Computed values

According to r2SCAN with HSE06 band edges, the Ta_{Hf} defect in monoclinic HZO (P2_1, monoclinic) (ordered alloy, chemical potentials referenced to the elemental phases) (remark: not checked against measurements) has a defect formation energy with E_F halfway between the VBM and CBM of 1.69 eV and a favored charge state for the Fermi level at the gap center of 1 e.
At the r2SCAN-D4//ωB97X-D3(BJ) level, Cl⁻ formation from gaseous SiCl3Br by electron-induced ion-pair dissociation, leaving SiCl2Br⁺ (remark: not checked against measurements) shows a minimum energy thermochemically required for the reaction at 0 K of 8.78 eV.
According to GGA-PBEsol, perovskite SrTiO3 with 1 Ti substituting for Sr and 1 Sr vacancy per 8 formula units (lowest in energy of the arrangements tried, cell shape and volume relaxed) (remark: not checked against measurements) has an energy relative to 0.75 perovskite SrTiO3 + 0.375 rutile TiO2 of 258.5 meV per formula unit.
At the LAK on r2SCAN geometries level, an O atom (bonded to 1 Ga and 2 Zn; 3.82 Å from the defect) at an O vacancy (charge 0; the missing O was bonded to 1 Ga and 2 Zn; nearest metals Ga at 1.5 Å, Zn at 1.6 Å, Zn at 2.6 Å, Ga at 2.9 Å and Zn at 3.7 Å) in amorphous In-Ga-Zn oxide (In:Ga:Zn = 1:3:6) (remark: such values missed their lab check; a learned potential made the glass; includes a lasting rearrangement of the glass) shows a ¹⁷O quadrupole coupling constant (C_Q) of 4.37 MHz.
At the ωB97M-V//ωB97X-D3(BJ) level, the gas-phase dissociation IrCp(CO)(SMe2) → IrCp(CO) + Me2S (remark: not checked against measurements; a ground state's spin is unsure) shows an energy required to break the bond at T = 0 K of 2.11 eV.
According to DFT-LDA, polar orthorhombic (Pca21) HfO2 with Ba on 3.12% of the cation sites and compensating vacancies on 1.56% of the O sites ((001) film at +2% biaxial strain, one quasi-random Hf31BaO63 cell, single domain, axis 1 the long one and 3 along the polarization as counted from fluorite) (remark: not checked against measurements) has an out-of-plane d33,f of a substrate-clamped film of -5.91 pm/V.
At the rev-vdW-DF2 level, the band of the N-C stretch of CH3 bonded to N (mixed with the skeletal bend at Hf bonded to Ge and three N; N-C stretch of CH2 bonded to C and N; the higher in wavenumber of 2 such; one mode per cell) at the reacting site after the step Ge-H* + Hf(NEtMe)4 → Ge-Hf(NEtMe)3* + HNEtMe on Ge(100)-(2×1), with one H on each dimer atom (1.3 nm² cell) (remark: not checked against measurements; the product may have lower forms) shows an IR band intensity per simulation cell (electric field along the surface normal) of 5.3 km/mol.
At the HSE06 on r2SCAN geometries level, an In atom (neighbours O at 2.06, 2.09, 2.10 and 2.18 Å; nearest metal In at 3.20 Å; 2.05 Å from the defect) at an O vacancy (charge +1; the missing O was bonded to 3 In; nearest metals In at 1.7 Å, In at 2.1 Å, In at 2.7 Å, In at 3.0 Å and In at 3.5 Å) in In-Ga-Zn oxide (amorphous, 10:1:1 metal atomic ratio) (remark: not checked against measurements; a learned potential made the glass; the structure isn't a minimum in HSE06; this method's Ga and In couplings were 30 to 70% too small in two measured radicals; the isotropic part lacks core polarization; this form is never the stable one in HSE06) shows a ¹¹⁵In isotropic hyperfine coupling constant of 375 MHz, an A_min(¹¹⁵In) (hyperfine principal value of smallest magnitude) of 332 MHz, an intermediate-magnitude principal value of the ¹¹⁵In hyperfine tensor of 336 MHz and a ¹¹⁵In A-tensor principal value (largest by absolute value) of 459 MHz.
At the GGA-PBEsol level, the O-for-N substitution in a metal-insulator-metal structure of orthorhombic Hf0.5Zr0.5O2 with TiN(111) contacts (3.5 Å deep in the electrode from interface 1, site with 6 Ti nearest neighbours, areal density 6.3×10¹³ cm⁻²) (remark: one site in one model; the oxide holds a little charge at the Fermi level; only its sign was checked against measurements) shows a shift in electron barrier height (positive if the EWF increases) of 0.00 eV.
According to HSE06-D3(BJ)//r2SCAN+rVV10, the reaction Hf(py)2* + 4 F* → Hf vacancy + HfF4(py)2(g) (py = pyridine) at a top Hf atom (originally bonded to 5 F and 1 O) on amorphous HfO2 with 6.7 F per nm² (1.19 nm² cell) (remark: not checked against measurements; a state may be metastable; one patch of a glass that a learned potential made; the surface is metastable, as it has a lower form) has a desorption energy of the volatile etch product of 4.35 eV.
At the PW6B95-D3(BJ)//ωB97X-D3(BJ) level, the gas-phase ligand exchange Ni(CH2CHCH2)Cp + SiH2Cl2 → NiCpCl + SiH2ClCH2CHCH2 (remark: not checked against measurements; spin-contaminated; part of the path wasn't followed, so the barrier may be higher) shows an enthalpic barrier at 298 K from infinitely separated reactants along the singlet reaction path of 92.3 kJ/mol.
According to r²SCAN, interstitial O in amorphous In-Zn oxide (In:Zn = 1:2) (at a site where it rests at charge 0 as a peroxide ion, with O bonded to Zn at 2.04 Å, Zn at 2.05 Å, Zn at 2.11 Å, and O bonded to Zn at 2.01 Å, Zn at 2.02 Å) (remark: a learned potential made the glass; not checked against measurements, and a related check on crystals missed; a single hole may be bound too weakly; one site in one model) has an E_c − ε(1-/0) of 0.01 eV and an ε(1-/0) − E_v of 0.90 eV.
At the r2SCAN+rVV10 level, a vacuum-separated HfO2 (001) slab containing 6 cation planes and constructed from the non-centrosymmetric orthorhombic structure (space group Pca2_1) (polar axis c, 1×2 cell, with 2 × (OH⁻ added on the positive face and H⁺ added on the negative face), doped with 1 Al for Hf and 1 F for O per 52 Å² cell, dopants in the outermost cation layer at the polarization's positive face) (remark: not checked against measurements; sensitive to the arrangement of H) shows a change in vacuum-level offset upon doping (positive-polarization face minus negative-polarization face) of -0.10 eV.
At the r²SCAN level, a Zn atom (bonded to 4 O at 1.95 to 2.02 Å) in In-Zn-O in the amorphous phase (In:Zn at. ratio 1:1) (pristine structure from quench run 2) (remark: such values missed their lab check; a learned potential made the glass; the sign means little, as η is near 1) shows a nuclear quadrupole coupling constant C_Q of ⁶⁷Zn of -14.4 MHz and a η (EFG) of 0.95.
According to rev-vdW-DF2//r2SCAN+rVV10, the reaction O-H* + MoO2Cl2 → O-MoO2Cl* + HCl at a full inhibitor layer of butyltrihydroxysilane (bound by Si(nBu)(OH)3 + OH* → SiC4H11O3* + H2O; 3.6 per nm²), less one molecule per cell, on amorphous Al2O3 with 7.2 OH per nm² (1.11 nm² cell) (remark: not checked against measurements; one patch of a glass that a learned potential made; the slab has a lower form) has a reaction energy to the adsorbed products, relative to the separated reactants of -0.71 eV.
At the r2SCAN on HSE06 geometries level, Al on Si's site next to a vacancy of Si in diamond cubic Si (Fd-3m) (charge -2, spin 1/2, about C2h symmetry, nucleus: Si with 3 Si at 2.35 to 2.41 Å and 1 Al at 2.70 Å, 3.62 Å from the atom with the most spin, mean of 2 alike) shows an integrated spin magnetization in the atom's Voronoi volume of -0.003 electrons.
According to r2SCAN+rVV10, the etch step NF3(g) → F (on 1 Ti) + NF2 (on 1 Ti) (NF3 breaking its N-F bond) on (100)-oriented TiC with a clean surface (cell area 1.21 nm²) (remark: not checked against measurements; a structure isn't fully relaxed; the path was followed in a higher electronic state) has an E_a from the adsorbed state of 0.24 eV, a relative energy of the transition state, with the separated reactants as zero of -0.18 eV, an E_a,rev of 1.95 eV and a highest overall barrier between any state and a later state on the energy profile of 0.24 eV.
At the RPBE level, cubic tantalum (Im-3m, cubic) (under uniaxial tension along [211], all other stress components relaxed) (remark: not checked against measurements) shows an engineering tensile strain at peak stress of 16.2 %.
According to transition-state theory on HSE06-D3(BJ)//r2SCAN+rVV10, the reaction [C4H11O2Si]* + Ru(tmm)(CO)3 → [C4H11O2Si]Ru(tmm)(CO)2* + CO (Ru(tmm)(CO)3 = tricarbonyl(trimethylenemethane)ruthenium) at a full inhibitor layer of butyltrihydroxysilane (bound by Si(nBu)(OH)3 + H* → SiC4H11O2* + H2O; 2.8 per nm²), less one molecule per cell, on amorphous SiO2 with 4.1 OH per nm² (1.45 nm² cell, gas at 10 Pa) (remark: not checked against measurements; from a constrained structure, not a true saddle; one patch of a glass that a learned potential made; the slab has a lower form; with estimated vibrations) has a log k (base 10, k in s⁻¹) for the surface reaction from the adsorbed state at 250 °C of -6.1.
At the rev-vdW-DF2 level, PF3/CoAl(110) with mixed Al/Co termination shows a ΔE_ZPE upon adsorption of 0.05 eV, a q_ads (Bader) of -0.20 e, an adsorption-induced work function change at a coverage of one adsorbate per 0.91 nm² of 0.25 eV and a top harmonic vibrational frequency of the adsorbed species of 801 cm^-1.
At the rev-vdW-DF2//r2SCAN+rVV10 level, the etch step *Al + *NH2 + HI(g) → *Al-I + NH3(g) (HI turning NH2 into NH3) on AlN(0001) surface with three quarters of its outermost Al atoms capped by NH2 and the remainder by NH3 (in-plane cell area of 1.00 nm²) (remark: not checked against measurements; a higher saddle may lie on the way; the polar slab has an unscreened field; the saddle covers only a later part of the step; the saddle covers only part of the step; the saddle may be that of another motion) shows a reverse barrier from the adsorbed products of 0.18 eV.
According to PBE0-D3(BJ)/SMD//B3LYP-D4 with 12 explicit outer waters, the formation of [Fe(C2H3N3)(OH)(H2O)4]²⁺ from [Fe(H2O)6]³⁺ and C2H2N3⁻ in aqueous solution with release of H2O (ligand, in any protonation state: 1,2,4-triazole) (remark: the same calculation in ωB97M-V/SMD missed its lab check; the method's mean absolute error on like measurements is 2.2 log units) has a log K for binding at 25 °C of 8.1.
At the r2SCAN with semicore states level, a Zn atom (bonded to 4 O at 1.95 to 2.04 Å) in amorphous In-Zn oxide (In:Zn = 2:1) (defect-free, quenched sample 1) (remark: such values missed their lab check; a learned potential made the glass; the sign means little, as η is near 1) shows a nuclear quadrupole coupling constant C_Q of ⁶⁷Zn of -15.3 MHz.
At the ωB97X-D3(BJ) level, gaseous RuHCl⁻ (quartet, anion of: chlorohydridoruthenium) shows a Ru-H internuclear distance of 1.729 angstrom, a Ru-Cl internuclear distance of 2.358 angstrom and a θ_Cl-Ru-H of 180 deg.